Simulation summary

At the HSE level, Os3As4Te2 in P21/c shows a theoretical energy band gap of 1.8 eV. According to r²SCAN+U, Na4Ni3F12 in R-3 has a theoretical energy band gap of 0.9 eV. At the HSE level, Ga2TlNaS4 in P4/mcc, #124 shows a theoretical energy band gap of 2.6 eV. According to r²SCAN+rVV10, PaCuO4 in P4/nmm, #129 has a theoretical energy band gap of 1.1 eV. According to DD-RSH-CAM with spin-orbit coupling, AlScBa2Te5 in Cmc2_1, #36 has a theoretical energy band gap of 1.7 eV. At the HSE level, AlCuCs2Cl6 in I-42m, #121 shows a theoretical energy band gap of 4.6 eV. According to HSE, K2SrSn4 in I4/mcm has a theoretical energy band gap of 0.0 eV. According to r²SCAN, ThHgF6 in P2_1/m, #11 has a theoretical energy band gap of 4.0 eV. According to HSE, MoRh2O6 in P4_2/mnm, #136 has a theoretical energy band gap of 0.6 eV. At the r²SCAN+rVV10 level, Pb2NiMoO6 in Fm-3m shows a theoretical energy band gap of 1.8 eV. According to DD-r²SCANH, BN in R3m, #160 has a theoretical energy band gap of 8.0 eV. As measured, BN (phase not stated) has a band gap of 6.4 eV (300 K, indirect). At the r²SCAN+rVV10 level, CuBi2CsS4 in R3m, #160 shows a theoretical energy band gap of 0.3 eV. At the r²SCAN+rVV10 level, CuCaO2Br in Cmcm, #63 shows a theoretical energy band gap of 1.1 eV. According to HSEsol, Cd2GeS4 in I-4, #82 has a theoretical energy band gap of 2.8 eV. According to HSE, LaSr3P3 in R3c, #161 has a theoretical energy band gap of 1.6 eV. At the HSE level, ZrSbSe2 in P-3m1, #164 shows a theoretical energy band gap of 0.0 eV.